compound; space group; case; functional; remark; computed energy gap [eV]; expt.
Mo3Si5C8; P3m1; (0001) in-plane biaxial strain of -0.75%; PBEsol; -; 0.00; -
HfSiO4; Cmmm; +0.75% [001] uniaxial strain; PBE; -; 1.86; unstrained HfSiO4 (amorphous): band gap = 6.0 eV
SnCsBrI2 perovskite; P4/mmm; -; r²SCAN; -; 0.48; SnCsBrI2 (phase not stated): optical gap = 1.37 eV (Tauc plot)
Al2Ga3In3N8; Cm; (100) plane strained biaxially by +3%, remaining dimensions unchanged; r²SCAN; -; 0.99; -
AgZnSi; P-6m2; -; rSCAN; -; 0.00; -
WHfN2; Imm2; -; PBEsol; -; 0.00; -
Cd2SeTe; P3m1; -; GW (G0W0 from PBEsol); -; 0.77; -
Ge2As2Te5; P-3m1; +2.4% biaxial strain in the (0001) plane; HSEsol; doubtful: the step to a band edge, which was taken from another method's bands, may not hold here; 0.41; -
MgZnSi2N4; Pc; +2.4% uniaxial strain along [010], other dimensions held; vdW-DF2; -; 3.67; -
Al5In3N8; P3m1; -; HSE06@PBE; -; 1.49; -
NbNaS2; P63/mmc; (10-10) in-plane biaxial strain of -2.4%; PBE; -; 0.66; -
hcp Y; P63/mmc; -; AM05; -; 0.00; band gap = 0 eV (α, a metal, no gap)
Co7Ir3; P3m1; pressure: 2.5 GPa; r²SCAN; -; 0.00; -
K2Se; Fm-3m; on the lattice of K2S; PBE0@PBE; -; 4.19; -
TiTaC2; Pmmn; +2.4% uniaxial strain along [100], other dimensions held; r²SCAN; -; 0.00; -
LiSbS2; P4/mmm; -; PBEsol; -; 0.00; -